DFT results

Crystal	Space group	System	Functional	Remark	Local moment on the W atom (charge -1, in its PAW sphere) [μB]
Ge4SeS3	P-1	W on Ge's site, an ordered alloy, on the 2i site with 3 S neighbours at a mean 2.44 Å	r2SCAN+rVV10	the spin is unsure	0.83